| Crystal | Symmetry | Method | Density of states at the Fermi level [per eV per atom] |
|---|---|---|---|
| Zr2TiC3 (zirconium titanium carbide) | P-3m1, trigonal | r²SCAN | 0.13 |
| Fe2CuGe2 (iron copper germanide) | Pmma, orthorhombic | r²SCAN | 0.28 |
| WMn3B4 | Pm | r²SCAN | 0.23 |
| Mg3CuGa2 intermetallic | Pnma, orthorhombic | r²SCAN | 0.27 |
| Pb3Sn4S8 | C2/m | r2SCAN+rVV10 | 0.019 |
| Sr8SbAs5 | I-4, tetragonal | r2SCAN+rVV10 | 0.83 |
| Sr3TcN3 (strontium technetium nitride) | R-3, rhombohedral | r²SCAN | 0.15 |
| Sr3Zn2Bi4 intermetallic | C2/m, monoclinic | r2SCAN+rVV10 | 0.45 |
| MoMnRh14 intermetallic | P4/mmm, tetragonal | r²SCAN | 1.12 |
| Ba4MgIn3 intermetallic | P4/mmm, tetragonal | r²SCAN | 0.60 |
| Zr6GaP2 | P-62m | r²SCAN | 0.25 |
| CaPdZn3 intermetallic | Cmcm, orthorhombic | r²SCAN | 0.41 |
| YBi2 intermetallic | Pnma, orthorhombic | r2SCAN+rVV10 | 0.53 |
| NiRhSn2 intermetallic | Pnnm, orthorhombic | r²SCAN | 0.44 |
| Mg4IrGa intermetallic | I4/mcm, tetragonal | r²SCAN | 0.38 |
| Ca2MgIr2 intermetallic | C2/c, monoclinic | r²SCAN | 0.48 |